DFT results

tetragonal Th₂Rh₂Hg (No. 127) / r2SCAN, from the optical spectrum / plasma frequency of the conduction electrons 3.91 eV
monoclinic RbV₄O₁₀ (No. 12) / r2SCAN, from the optical spectrum / plasma frequency of the conduction electrons 0.87 eV
orthorhombic Ca₂TlPb₅ (No. 55) / r2SCAN+rVV10, from the optical spectrum / plasma frequency of the conduction electrons 5.49 eV
orthorhombic Co₅GaB₂ (No. 71) / r2SCAN, from the optical spectrum / plasma frequency of the conduction electrons 4.78 eV
tetragonal Pr₂NdSi₂ (No. 127) / r2SCAN, from the optical spectrum / plasma frequency of the conduction electrons 2.34 eV
monoclinic Hf₈ON₂ (No. 12) / r2SCAN, from the optical spectrum / plasma frequency of the conduction electrons 2.52 eV
cubic ordered Hf₀.₇₅Ti₀.₂₅C (No. 221) / r2SCAN, from the optical spectrum / plasma frequency of the conduction electrons 3.51 eV
rhombohedral Sc₃C₂ (No. 166) / r2SCAN+rVV10, from the optical spectrum / plasma frequency of the conduction electrons 2.04 eV
Nb4CoSi (P4/mcc) / r2SCAN, from the optical spectrum / plasma frequency of the conduction electrons 2.70 eV
CuAg7 (P4/mmm) / r2SCAN, from the optical spectrum / plasma frequency of the conduction electrons 8.98 eV
orthorhombic Ti₆Re₅Sn (No. 71) / r2SCAN, from the optical spectrum / plasma frequency of the conduction electrons 3.15 eV
monoclinic Ge₂SbTe₄ (No. 12) / r2SCAN+rVV10, from the optical spectrum / plasma frequency of the conduction electrons 3.02 eV
rhombohedral Na₈Ag₃ (No. 166) / r2SCAN+rVV10, from the optical spectrum / plasma frequency of the conduction electrons 4.68 eV
rhombohedral Sc₄BSe₃ (No. 166) / r2SCAN, from the optical spectrum / plasma frequency of the conduction electrons 2.79 eV
Pr3ZrSb5 (P63/mcm) / r2SCAN, from the optical spectrum / plasma frequency of the conduction electrons 3.30 eV
Ti4CN3 (R-3m) / r2SCAN+rVV10, from the optical spectrum / plasma frequency of the conduction electrons 6.36 eV
monoclinic NbSe₅ (No. 12) / r2SCAN, from the optical spectrum / plasma frequency of the conduction electrons 3.65 eV
tetragonal LaOsSi₃ (No. 107) / r2SCAN, from the optical spectrum / plasma frequency of the conduction electrons 4.12 eV
hexagonal Y₃Ir₂In₃ (No. 189) / r2SCAN, from the optical spectrum / plasma frequency of the conduction electrons 3.88 eV
orthorhombic TiNbO₄ (No. 65) / r2SCAN, from the optical spectrum / plasma frequency of the conduction electrons 3.17 eV
cubic ordered VW₀.₅Mo₀.₅ (No. 225) / r2SCAN, from the optical spectrum / plasma frequency of the conduction electrons 7.75 eV
L21 Co₂FeSi / r2SCAN, from the optical spectrum / plasma frequency of the conduction electrons 6.31 eV
hexagonal BaRh₃Ga₂ (No. 191) / r2SCAN, from the optical spectrum / plasma frequency of the conduction electrons 5.22 eV
tetragonal Ti₄FeZn (No. 123) / r2SCAN, from the optical spectrum / plasma frequency of the conduction electrons 3.68 eV
cubic Ni₇As (No. 225) / r2SCAN, from the optical spectrum / plasma frequency of the conduction electrons 4.22 eV
cubic LuPd₃ (No. 221) / r2SCAN, from the optical spectrum / plasma frequency of the conduction electrons 4.95 eV
cubic Sr₃Ta₄O₁₂ (No. 229) / r2SCAN, from the optical spectrum / plasma frequency of the conduction electrons 3.80 eV
Ca4MgSn3 (I4/mcm) / r2SCAN+rVV10, from the optical spectrum / plasma frequency of the conduction electrons 1.95 eV
L21 Ni₂TaAl / r2SCAN, from the optical spectrum / plasma frequency of the conduction electrons 4.20 eV
rhombohedral TaNi₄Al₃ (No. 166) / r2SCAN, from the optical spectrum / plasma frequency of the conduction electrons 3.70 eV
monoclinic Li₃Ni₄TiO₈ (No. 12) / r2SCAN, from the optical spectrum / plasma frequency of the conduction electrons 1.31 eV
tetragonal Sc₈InS₄ (No. 87) / r2SCAN, from the optical spectrum / plasma frequency of the conduction electrons 1.99 eV